{"formula": "PbZn₄S₄Te", "sg": "R3m", "xc": "DFT-PBEsol", "density of states within about 0.2 eV of the Fermi level [states/eV per atom]": 0.147}
{"formula": "Ba₂LaPdO₆", "sg": "Fm3̄m", "xc": "DFT-HSE06", "density of states within about 0.2 eV of the Fermi level [states/eV per atom]": 0.855}